{"compound": "Ca2Ni14B (calcium nickel boride)", "space_group": "P42/mnm, No. 136", "system": "elements: metals", "method": "r2SCAN", "minimum anti-site pair energy [eV]": 2.03}
{"compound": "FeSi-type MnSi", "system": "elements: metals", "method": "r2SCAN", "minimum anti-site pair energy [eV]": 2.87}
{"compound": "Sc2Co3Si4", "space_group": "Cmce", "method": "r2SCAN", "minimum anti-site pair energy [eV]": 1.69}
{"compound": "ThZnAsN", "space_group": "P63mc, No. 186", "method": "r2SCAN", "minimum anti-site pair energy [eV]": 4.07}
{"compound": "Y2Mg3Ge3O12", "space_group": "I41/acd, No. 142", "system": "elements: metals", "method": "r2SCAN", "minimum anti-site pair energy [eV]": -0.11}
{"compound": "Co-Al compound CoAl2", "space_group": "Fd-3m, No. 227", "system": "elements: metals", "method": "r2SCAN", "minimum anti-site pair energy [eV]": 1.68}
{"compound": "Cu2Nb2Se3S", "space_group": "P212121", "system": "elements: metals", "method": "r2SCAN+rVV10", "minimum anti-site pair energy [eV]": 4.56}
{"compound": "BaYAgSeS2", "space_group": "P21/m, No. 11", "system": "elements: metals", "method": "r2SCAN", "minimum anti-site pair energy [eV]": 2.03}